Calculations on the point defect N_O in anatase TiO2 (net magnetization 2 μB (q = +3), 1 μB (q = +2), metastable geometry for q = +2) with HSE (remark: one charge is never the lowest (negative U); from an extrapolated curve; such barriers missed their lab check, and real ones can be far lower) yield a classical capture barrier from the configuration-coordinate curves (electron capture at charge +3) of 0.01 eV. Calculations on the reaction Si2H6* → 2 SiH3* on Si-terminated NbSi2(10-12) precovered with 9.1 Cl per nm² (simulation cell of 1.53 nm² in the surface plane) with rev-vdW-DF2 (remark: this method missed its lab check on clean surfaces' barriers; the layer has a lower arrangement that the search missed; the surface itself rearranges; counts from the reactant's rearranged layer; the top may be too high, as its layer is in a higher form than the reactant's; the search may have missed a lower arrangement of the layer; may include a further rebuilding of the surface; getting through the layer probably has a higher barrier; only an estimate, as no saddle converged) yield an energy of the transition state relative to the gas-phase reactant of 1.06 eV.